First-principles data

Within r2SCAN meta-GGA, FeN$_{3}$V$_{2}$ [P-6m2] is found to have an incompressibility of 270 GPa.
Hf$_{7}$O$_{16}$Pb [P1] was studied in r2SCAN meta-GGA, where its incompressibility equals 198 GPa.
Within r2SCAN meta-GGA, Au$_{2}$Mn$_{3}$Pt$_{7}$ [C222$_{1}$] is found to have an incompressibility of 201 GPa.
Within r²SCAN+rVV10, Na11CuSi12O12N12 [P1] is found to have an incompressibility of 113 GPa.
Within r2SCAN meta-GGA, BeCO$_{3}$ [R-3c] is found to have an incompressibility of 169 GPa.
Ge$_{4}$MoSb$_{4}$Ti$_{3}$ [C2/m] was studied in r2SCAN meta-GGA, where its incompressibility equals 116 GPa.
La2ScZrN4 [P-3m1] was studied in r2SCAN meta-GGA, where its incompressibility equals 171 GPa.
Ni3GaSb [P-6m2] was studied in r2SCAN meta-GGA, where its incompressibility equals 159 GPa.
GdGaAl22Ge6O48 [P1] was studied in r2SCAN meta-GGA, where its incompressibility equals 191 GPa.
H$_{6}$S$_{4}$Zr$_{5}$ [I4/mmm] was studied in r2SCAN meta-GGA, where its incompressibility equals 124 GPa.
LaRu$_{3}$Ta$_{2}$ [P6/mmm] was studied in r2SCAN meta-GGA, where its incompressibility equals 178 GPa.
Within r2SCAN meta-GGA, Ga2Ge2O7 [P21/c] is found to have an incompressibility of 150 GPa.
Hg13Te2 [P-3m1] was studied in r²SCAN+rVV10, where its incompressibility equals 30 GPa.
Within r²SCAN+rVV10, BaIn$_{2}$Se$_{4}$ [Pnma] is found to have an incompressibility of 59 GPa.
BaBeTe$_{2}$ [I-42d] was studied in r2SCAN meta-GGA, where its incompressibility equals 37 GPa.
Within r2SCAN meta-GGA, Ta2Ag2Al2C [R-3m] is found to have an incompressibility of 140 GPa.